Computed values

At the r²SCAN + spin-orbit coupling level, GaRu4Mn2Ge (space group R-3m) shows a magnetocrystalline anisotropy coefficient of 0.88 MJ/m³ and a magneto-crystalline anisotropy energy E_MCA of 0.29 meV per magnetic atom.